Simulation summary

| formula | space group | system | method | r2SCAN molecular adsorption energy of CH4 [eV] |
|---|---|---|---|---|
| (102) DyPd4Si3 surface | P4/mmm, tetragonal | - | DFT-r2SCAN | -0.22 |
| (111) La3IrCd3 surface | Fd-3m, cubic | - | DFT-r2SCAN | -0.18 |
| (100) Sc3SnB surface | Pm-3m, cubic | - | DFT-r2SCAN | -0.07 |
| (001) Y3Te4 surface | C2/m, monoclinic | - | DFT-r2SCAN | -0.20 |
| (001) La3PtSi3 surface | Imm2, orthorhombic | - | DFT-r2SCAN | -0.14 |
| (211) CaRhIn4 surface | Pmma, orthorhombic | - | DFT-r2SCAN | -0.20 |
| Y2Co | C2/m | (20-1) surface | DFT-r2SCAN | -0.07 |
| (10-2) hexaindium heptasulfide surface | P2_1/m, monoclinic | - | DFT-r2SCAN | -0.09 |
| (001) copper germanium selenide surface | Cc, monoclinic | - | DFT-r2SCAN | -0.08 |
| (0001) Ba5In2Al3Sn surface | P-6m2, hexagonal | - | DFT-r2SCAN | -0.12 |
| Ta3B2 | P4/mbm | (100) surface | DFT-r2SCAN | -0.30 |
| MgZn3O4 | Pmn21 | (210) surface | DFT-r2SCAN | -0.31 |
| (110) Y12Ni6Te surface | Im-3, cubic | - | DFT-r2SCAN | -0.19 |
| La2ZnNiO6 | R-3 | (10-14) surface | DFT-r2SCAN | -0.15 |
| (100) rock-salt hafnium(IV) carbide surface | - | - | DFT-r2SCAN | -0.11 |
| (021) Y2Si surface | Cmcm, orthorhombic | - | DFT-r2SCAN | -0.25 |
| AgZn2InS4 | I-42m | (101) surface | DFT-r2SCAN | -0.15 |
| stibioclaudetite (SbAsO3) | P2_1/c, monoclinic | (010) slab | DFT-r2SCAN | -0.06 |
| ScWTc2 | Fm-3m | (110) surface | DFT-r2SCAN | -0.12 |
| (11-20) In2SeS surface | P3m1, trigonal | - | DFT-r2SCAN | -0.09 |
| (201) TiTa2B2 surface | P4/mbm, tetragonal | - | DFT-r2SCAN | -0.18 |
| (001) La2Cu7Ga3 surface | P2/m, monoclinic | - | DFT-r2SCAN | -0.17 |
| Ga8SbAs7 | F-43m | (110) surface | DFT-r2SCAN | -0.09 |
| (102) AgZn2GaSe4 surface | I-42m, tetragonal | - | DFT-r2SCAN | -0.10 |
| (001) Ba2Zr2O5 surface | P4/mmm, tetragonal | - | DFT-r2SCAN | -0.11 |
| Sr2PtZn3 | Cm | (20-1) surface | DFT-r2SCAN | -0.09 |
| (11-20) ferroelectric lithium metaniobate surface | - | - | DFT-r2SCAN | -0.17 |
| Y3Pd2 | R-3 | (0001) surface | DFT-r2SCAN | -0.23 |
| (110) Ga2TeSe2 surface | I4_1md, tetragonal | - | DFT-r2SCAN | -0.08 |
| (103) KCuSn3 surface | I4mm, tetragonal | - | DFT-r2SCAN | -0.14 |
| LiLa3Ge3 | C2/m | (20-1) surface | DFT-r2SCAN | -0.18 |
| CuCd2GaSe4 | I-42m | (102) surface | DFT-r2SCAN | -0.12 |